Calculated properties

| Formula | Symmetry | Method | Result |
|---|---|---|---|
| Cs4MnF6 | R-3c | r2SCAN+U | magnetic moment at the Mn site 4.29 μB |
| Ca2CrF8 | P-1 | r2SCAN+U | magnetic moment at the Cr site 1.61 μB |
| Na3Pu2SnS6 | C2/m | DFT-r2SCAN | magnetic moment at the Pu site 4.43 μB |
| Ba2ZnF7 | C2/c | DFT-r2SCAN | magnetic moment at the Zn site 0.18 μB |
| B2 GdCd | - | DFT-r2SCAN | magnetic moment at the Gd site 7.39 μB; magnetic moment at the Cd site 0.04 μB |
| Ti2Ni | Fd-3m | DFT-r2SCAN | magnetic moment at the Ni site 0.04 μB |
| Cs2MnTaS4 | Fddd | r2SCAN+rVV10 | magnetic moment at the Mn site 3.67 μB; magnetic moment at the Ta site -0.14 μB |
| PtCrTiO6 | P42nm | DFT-r2SCAN | magnetic moment at the Pt site -0.04 μB; magnetic moment at the Cr site 1.82 μB; magnetic moment at the Ti site 0.05 μB |